Calculated properties

formula	space group	case	theory	remark	result
WPd2	#139	-	r2SCAN	doubtful	direction-averaged ρλ 30.19 10⁻¹⁶ Ω m²; resistivity–mean free path product in the basal plane 31.62 10⁻¹⁶ Ω m²
PtZnAg2	#99	-	PBEsol	-	direction-averaged ρλ 10.34 10⁻¹⁶ Ω m²; resistivity–mean free path product in the basal plane 10.37 10⁻¹⁶ Ω m²; ρλ figure of merit for c-axis transport 10.29 10⁻¹⁶ Ω m²; polycrystalline Poisson's ratio ν (Hill average) 0.355; longitudinal sound speed in the polycrystalline material 4.024 km/s; aggregate shear-wave velocity VS 1.906 km/s
ordered W0.5Mo0.5Ru	#139	-	PBEsol	-	direction-averaged ρλ 4.477 10⁻¹⁶ Ω m²; resistivity–mean free path product in the basal plane 4.169 10⁻¹⁶ Ω m²; ρλ figure of merit for c-axis transport 5.253 10⁻¹⁶ Ω m²; polycrystalline Poisson's ratio ν (Hill average) 0.312; longitudinal sound speed in the polycrystalline material 5.997 km/s; aggregate shear-wave velocity VS 3.136 km/s
Nb2MoNi	#123	-	PBEsol	-	direction-averaged ρλ 8.456 10⁻¹⁶ Ω m²; resistivity–mean free path product in the basal plane 8.809 10⁻¹⁶ Ω m²; ρλ figure of merit for c-axis transport 7.829 10⁻¹⁶ Ω m²; polycrystalline Poisson's ratio ν (Hill average) 0.366; longitudinal sound speed in the polycrystalline material 5.681 km/s; aggregate shear-wave velocity VS 2.609 km/s
HfPdGe	#187	-	PBEsol	-	direction-averaged ρλ 14.89 10⁻¹⁶ Ω m²; resistivity–mean free path product in the basal plane 24.07 10⁻¹⁶ Ω m²; ρλ figure of merit for c-axis transport 8.452 10⁻¹⁶ Ω m²; polycrystalline Poisson's ratio ν (Hill average) 0.310; longitudinal sound speed in the polycrystalline material 4.678 km/s; aggregate shear-wave velocity VS 2.454 km/s
Ba2SrSc	P4mm	-	PBEsol	-	direction-averaged ρλ 27.48 10⁻¹⁶ Ω m²; resistivity–mean free path product in the basal plane 27.23 10⁻¹⁶ Ω m²; polycrystalline Poisson's ratio ν (Hill average) 0.227; longitudinal sound speed in the polycrystalline material 2.629 km/s; aggregate shear-wave velocity VS 1.563 km/s; Debye temperature from elastic constants 144.9 K
Mg2AlSn	#139	-	PBEsol	-	direction-averaged ρλ 8.007 10⁻¹⁶ Ω m²; resistivity–mean free path product in the basal plane 7.401 10⁻¹⁶ Ω m²; ρλ figure of merit for c-axis transport 9.573 10⁻¹⁶ Ω m²; polycrystalline Poisson's ratio ν (Hill average) 0.328; longitudinal sound speed in the polycrystalline material 4.491 km/s; aggregate shear-wave velocity VS 2.272 km/s
IrAlCu2	#99	-	PBEsol	-	direction-averaged ρλ 13.19 10⁻¹⁶ Ω m²; resistivity–mean free path product in the basal plane 10.57 10⁻¹⁶ Ω m²; ρλ figure of merit for c-axis transport 26.04 10⁻¹⁶ Ω m²; polycrystalline Poisson's ratio ν (Hill average) 0.331
NbRuCu	#107	-	PBEsol	-	direction-averaged ρλ 18.57 10⁻¹⁶ Ω m²; resistivity–mean free path product in the basal plane 18.80 10⁻¹⁶ Ω m²; ρλ figure of merit for c-axis transport 18.11 10⁻¹⁶ Ω m²; polycrystalline Poisson's ratio ν (Hill average) 0.374
ScRhAu2	#139	-	PBEsol	-	direction-averaged ρλ 24.45 10⁻¹⁶ Ω m²; resistivity–mean free path product in the basal plane 34.18 10⁻¹⁶ Ω m²; ρλ figure of merit for c-axis transport 15.59 10⁻¹⁶ Ω m²; polycrystalline Poisson's ratio ν (Hill average) 0.319; longitudinal sound speed in the polycrystalline material 4.404 km/s; aggregate shear-wave velocity VS 2.272 km/s
IrPd2Zn	#139	-	PBEsol	-	direction-averaged ρλ 9.444 10⁻¹⁶ Ω m²; resistivity–mean free path product in the basal plane 7.919 10⁻¹⁶ Ω m²; ρλ figure of merit for c-axis transport 15.36 10⁻¹⁶ Ω m²; polycrystalline Poisson's ratio ν (Hill average) 0.354; longitudinal sound speed in the polycrystalline material 4.774 km/s; aggregate shear-wave velocity VS 2.268 km/s
Ti2SiN	R3m	-	PBEsol	-	direction-averaged ρλ 13.52 10⁻¹⁶ Ω m²; resistivity–mean free path product in the basal plane 9.731 10⁻¹⁶ Ω m²; ρλ figure of merit for c-axis transport 61.18 10⁻¹⁶ Ω m²; polycrystalline Poisson's ratio ν (Hill average) 0.237; longitudinal sound speed in the polycrystalline material 8.702 km/s; aggregate shear-wave velocity VS 5.110 km/s
BaSrZnSi	#160	-	PBEsol	-	direction-averaged ρλ 56.35 10⁻¹⁶ Ω m²; resistivity–mean free path product in the basal plane 54.72 10⁻¹⁶ Ω m²; ρλ figure of merit for c-axis transport 59.92 10⁻¹⁶ Ω m²; polycrystalline Poisson's ratio ν (Hill average) 0.256
ZnSc2Zr	P4/mmm	-	PBEsol	-	direction-averaged ρλ 13.23 10⁻¹⁶ Ω m²; resistivity–mean free path product in the basal plane 11.74 10⁻¹⁶ Ω m²; ρλ figure of merit for c-axis transport 17.76 10⁻¹⁶ Ω m²; polycrystalline Poisson's ratio ν (Hill average) 0.268; longitudinal sound speed in the polycrystalline material 5.183 km/s; aggregate shear-wave velocity VS 2.920 km/s
YNiSi	#187	on the lattice of YAuSi	r2SCAN	doubtful: it relaxed to a cell whose proportions differ from the given one's by over 8%	direction-averaged ρλ 10.64 10⁻¹⁶ Ω m²; resistivity–mean free path product in the basal plane 12.39 10⁻¹⁶ Ω m²; ρλ figure of merit for c-axis transport 8.299 10⁻¹⁶ Ω m²
Nb2MoPt	#123	-	PBEsol	-	direction-averaged ρλ 7.659 10⁻¹⁶ Ω m²; resistivity–mean free path product in the basal plane 8.076 10⁻¹⁶ Ω m²; ρλ figure of merit for c-axis transport 6.943 10⁻¹⁶ Ω m²; polycrystalline Poisson's ratio ν (Hill average) 0.369; longitudinal sound speed in the polycrystalline material 5.186 km/s; aggregate shear-wave velocity VS 2.360 km/s